With BLYP+U, we obtain for tin substituting for antimony (Sn_Sb) in potassium copper antimonide (K₅CuSb₂) (space group #166) (+1.2% biaxial strain in the (0001) plane (indexed on the ordered cell), 1 in 8) a cell spin magnetic moment of 1 Bohr magnetons and a max. atomic spin moment m_s of 0.291 Bohr magnetons.
With LDA, we obtain for neutral phosphorus on the tin site (P_Sn) in sodium tin phosphide (NaSnP) (space group #186) (supercell of 24 atoms) (remark: doubtful) a cell spin magnetic moment of 0.001 Bohr magnetons and a max. atomic spin moment m_s of 0.000 Bohr magnetons.